PBEsol predicts that Cu2 In1 Na1 Se4 Ti1 [P-42m, No. 111] (lattice fixed to that of Cu<sub>2</sub>AgInTiSe<sub>4</sub>) (remark: doubtful) has a harmonic average of the effective mass of holes over crystal directions of 1.056 m_e.
r2SCAN predicts that Ge1 In1 O3 [P-31m, No. 162] has a harmonic average of the effective mass of holes over crystal directions of 0.849 m_e, a G<sub>H</sub> of 48.64 GPa, an isotropic Young's modulus in the Voigt–Reuss–Hill (VRH) scheme of 127.9 GPa, a single-crystal elastic constant C11 of 223.9 GPa and a single-crystal elastic constant C12 of 90.52 GPa.
vdW-DF3-opt1 gives Ag3 P11 [Cm, No. 8] a harmonic average of the effective mass of holes over crystal directions of 0.372 m_e.
WC gives lead zirconium oxide [R-3c, No. 167] (under +1.5% shear between [1-100] and [0001]) a harmonic average of the effective mass of holes over crystal directions of 0.758 m_e.
rev-vdW-DF2 predicts that Ba1 In2 O4 [I4/mmm, No. 139] (lattice fixed to that of SrIn<sub>2</sub>O<sub>4</sub>) has a harmonic average of the effective mass of holes over crystal directions of 1.356 m_e, a G<sub>H</sub> of 49.44 GPa, an isotropic Young's modulus in the Voigt–Reuss–Hill (VRH) scheme of 133.5 GPa, a single-crystal elastic constant C11 of 226.6 GPa and a single-crystal elastic constant C12 of 77.15 GPa.
SG4 predicts that Ag1 Br2 H1 [I4/mcm, No. 140] has a harmonic average of the effective mass of holes over crystal directions of 1.290 m_e.
rev-vdW-DF2 predicts that TeAsBr [P3m1] has a harmonic average of the effective mass of holes over crystal directions of 0.582 m_e, a G<sub>H</sub> of 17.66 GPa, an isotropic Young's modulus in the Voigt–Reuss–Hill (VRH) scheme of 44.04 GPa, a single-crystal elastic constant C11 of 72.87 GPa and a single-crystal elastic constant C12 of 18.26 GPa.
r2SCAN predicts that PbLiSeF [P4/nmm] has a harmonic average of the effective mass of holes over crystal directions of 0.771 m_e.